First-principles data

Task: estimate the RPBE + Boltzmann transport result for Ni3Sn (Pmmn) (with the a axis shorter than b) (remark: the same calculation in r2SCAN missed its lab check).
Answer: electron mean free path at 295 K, as ρλ over the phonon-limited resistivity (along a) 11.6 nm, electron mean free path at 295 K, as ρλ over the phonon-limited resistivity (along b) 12.3 nm, electron mean free path at 295 K, as ρλ over the phonon-limited resistivity (along c) 11.7 nm, current-weighted electron mean free path at 295 K (along a) 12.4 nm, current-weighted electron mean free path at 295 K (along b) 13.0 nm and current-weighted electron mean free path at 295 K (along c) 12.5 nm

Q: What does RPBE + Boltzmann transport give for Ti3AlC2 (P63/mmc) (remark: the same calculation in r2SCAN missed its lab check)?
A: The electron mean free path at 295 K, as ρλ over the phonon-limited resistivity (along a) is 11.3 nm, the electron mean free path at 295 K, as ρλ over the phonon-limited resistivity (along c) is 9.31 nm, the current-weighted electron mean free path at 295 K (along a) is 12.1 nm and the current-weighted electron mean free path at 295 K (along c) is 9.91 nm.

Q: What does r2SCAN + spin-orbit coupling + Boltzmann transport give for A15 Mo3Ge (Pm-3n) (remark: the same calculation in r2SCAN missed its lab check)?
A: The electron mean free path at 295 K, as ρλ over the phonon-limited resistivity is 6.13 nm and the current-weighted electron mean free path at 295 K is 6.35 nm.

Q: What does RPBE + Boltzmann transport give for SrAg2Si2 (I4/mmm) (remark: the same calculation in r2SCAN missed its lab check)?
A: The electron mean free path at 295 K, as ρλ over the phonon-limited resistivity (along a) is 13.4 nm, the electron mean free path at 295 K, as ρλ over the phonon-limited resistivity (along c) is 15.4 nm, the current-weighted electron mean free path at 295 K (along a) is 14.1 nm and the current-weighted electron mean free path at 295 K (along c) is 15.3 nm.

Q: What does PBEsol + Boltzmann transport give for YRh2Si2 (I4/mmm) (remark: the same calculation in r2SCAN missed its lab check)?
A: The electron mean free path at 295 K, as ρλ over the phonon-limited resistivity (along a) is 8.13 nm, the electron mean free path at 295 K, as ρλ over the phonon-limited resistivity (along c) is 10.2 nm, the current-weighted electron mean free path at 295 K (along a) is 10.0 nm and the current-weighted electron mean free path at 295 K (along c) is 11.0 nm.

Q: What does RPBE + Boltzmann transport give for L12 ScGa3 (Pm-3m) (remark: the same calculation in r2SCAN missed its lab check)?
A: The electron mean free path at 295 K, as ρλ over the phonon-limited resistivity is 6.46 nm and the current-weighted electron mean free path at 295 K is 7.22 nm.

Task: estimate the r2SCAN + Boltzmann transport result for LuNi2Si2 (I4/mmm) (remark: this method missed its lab check).
Answer: electron mean free path at 295 K, as ρλ over the phonon-limited resistivity (along a) 5.57 nm, electron mean free path at 295 K, as ρλ over the phonon-limited resistivity (along c) 6.48 nm, current-weighted electron mean free path at 295 K (along a) 6.66 nm and current-weighted electron mean free path at 295 K (along c) 7.41 nm

Task: estimate the r2SCAN + spin-orbit coupling + Boltzmann transport result for breithauptite (nickel antimonide) (remark: the same calculation in r2SCAN missed its lab check).
Answer: electron mean free path at 295 K, as ρλ over the phonon-limited resistivity (along a) 12.5 nm, electron mean free path at 295 K, as ρλ over the phonon-limited resistivity (along c) 10.3 nm, current-weighted electron mean free path at 295 K (along a) 13.0 nm and current-weighted electron mean free path at 295 K (along c) 12.2 nm

Task: estimate the RPBE + Boltzmann transport result for Li2PtGa (F-43m) (remark: the same calculation in r2SCAN missed its lab check).
Answer: electron mean free path at 295 K, as ρλ over the phonon-limited resistivity 9.27 nm and current-weighted electron mean free path at 295 K 9.91 nm

Task: estimate the PBEsol + Boltzmann transport result for CaAg2Ge2 (I4/mmm) (remark: the same calculation in r2SCAN missed its lab check).
Answer: electron mean free path at 295 K, as ρλ over the phonon-limited resistivity (along a) 13.5 nm, electron mean free path at 295 K, as ρλ over the phonon-limited resistivity (along c) 15.2 nm, current-weighted electron mean free path at 295 K (along a) 14.3 nm and current-weighted electron mean free path at 295 K (along c) 15.1 nm

Task: estimate the RPBE + Boltzmann transport result for ε-Cu3Sn (Pmmn) (with lattice parameters ordered a < b) (remark: the same calculation in r2SCAN missed its lab check).
Answer: electron mean free path at 295 K, as ρλ over the phonon-limited resistivity (along a) 15.3 nm, electron mean free path at 295 K, as ρλ over the phonon-limited resistivity (along b) 13.6 nm, electron mean free path at 295 K, as ρλ over the phonon-limited resistivity (along c) 13.4 nm, current-weighted electron mean free path at 295 K (along a) 16.0 nm, current-weighted electron mean free path at 295 K (along b) 14.1 nm and current-weighted electron mean free path at 295 K (along c) 14.1 nm

Task: estimate the PBEsol + Boltzmann transport result for dizirconium silicide (I4/mcm) (remark: the same calculation in r2SCAN missed its lab check).
Answer: electron mean free path at 295 K, as ρλ over the phonon-limited resistivity (along a) 8.62 nm, electron mean free path at 295 K, as ρλ over the phonon-limited resistivity (along c) 10.1 nm, current-weighted electron mean free path at 295 K (along a) 9.35 nm and current-weighted electron mean free path at 295 K (along c) 11.0 nm

Q: What does r2SCAN + spin-orbit coupling + Boltzmann transport give for LiIrGa2 (Fm-3m) (remark: the same calculation in r2SCAN missed its lab check)?
A: The electron mean free path at 295 K, as ρλ over the phonon-limited resistivity is 4.45 nm and the current-weighted electron mean free path at 295 K is 4.97 nm.

Q: What does RPBE + Boltzmann transport give for PdBi (P63/mmc) (remark: the same calculation in r2SCAN missed its lab check)?
A: The electron mean free path at 295 K, as ρλ over the phonon-limited resistivity (along a) is 8.12 nm, the electron mean free path at 295 K, as ρλ over the phonon-limited resistivity (along c) is 7.46 nm, the current-weighted electron mean free path at 295 K (along a) is 8.50 nm and the current-weighted electron mean free path at 295 K (along c) is 8.70 nm.

Task: estimate the r2SCAN + Boltzmann transport result for LuNi2Ge2 (I4/mmm) (remark: this method missed its lab check).
Answer: electron mean free path at 295 K, as ρλ over the phonon-limited resistivity (along a) 4.01 nm, electron mean free path at 295 K, as ρλ over the phonon-limited resistivity (along c) 5.46 nm, current-weighted electron mean free path at 295 K (along a) 5.19 nm and current-weighted electron mean free path at 295 K (along c) 6.22 nm

Task: estimate the RPBE + Boltzmann transport result for hexagonal pentatitanium trisilicide (remark: the same calculation in r2SCAN missed its lab check).
Answer: electron mean free path at 295 K, as ρλ over the phonon-limited resistivity (along a) 4.14 nm, electron mean free path at 295 K, as ρλ over the phonon-limited resistivity (along c) 5.01 nm, current-weighted electron mean free path at 295 K (along a) 4.38 nm and current-weighted electron mean free path at 295 K (along c) 5.27 nm